Calculated properties

According to rev-vdW-DF2//r2SCAN+rVV10, the removal of one surface atom as CCl4(g) on diamond(100)-(2×1), with one H on each dimer atom, after replacing 7.9 H per nm² by Cl (1.01 nm² cell) (remark: not checked against measurements; an upper bound) has a removal energy of the most easily removed site found, with surface species providing any ligands of 9.55 eV.

According to HSE06//r2SCAN+rVV10, the removal of one surface atom as SiH(g) on initially bare 4H-SiC(11-20), after adsorbing 7.5 H per nm² (1.07 nm² cell) (remark: not checked against measurements; an upper bound) has a removal energy of the most easily removed site found, with surface species providing any ligands of 8.31 eV.

According to rev-vdW-DF2//r2SCAN+rVV10, the removal of one surface atom as GaCl3(g) on GaN(0001) surface with 3/4 ML NH2 and 1/4 ML NH3 atop Ga, after substitution of Cl for 8.6 NH2 per nm² (1.05 nm^2 surface supercell) (remark: not checked against measurements; an upper bound; the polar slab has an unscreened field) has a removal energy of the most easily removed site found, with surface species providing any ligands of 4.34 eV.

According to RPBE//r2SCAN+rVV10, the removal of one surface atom as GeI4(g) on clean p(2×2)-reconstructed Ge(100) surface with asymmetric (buckled) dimers after uptake of 9.4 I atoms/nm² (1.28 nm^2 surface supercell) (remark: not checked against measurements; a rebuilt layer, which a real surface needn't reach; an upper bound) has a removal energy of the most easily removed site found, with surface species providing any ligands of -0.46 eV.

According to rev-vdW-DF2//r2SCAN+rVV10, the removal of one surface atom as NH3(g) on initially bare ZrN(100), after adsorbing 9.5 H per nm² (0.84 nm² cell) (remark: not checked against measurements; an upper bound) has a removal energy of the most easily removed site found, with surface species providing any ligands of 2.91 eV.